DFT results

Calculations on BeZnSeTe [P3m1] with PBE yield an energy of formation of -0.54 eV per atom.
Calculations on Sn5Si [P-3m1] with GFN1-xTB (tight binding) yield an elastic constant C44 of 17.34 GPa, a Poisson's ratio (Hill average) of 0.377, a Vickers hardness (empirical estimate) of 2.350 GPa, a longitudinal speed of sound in a polycrystal of 3.822 km/s, a transverse speed of sound in a polycrystal of 1.699 km/s and an elastic Debye temperature of 180.0 K.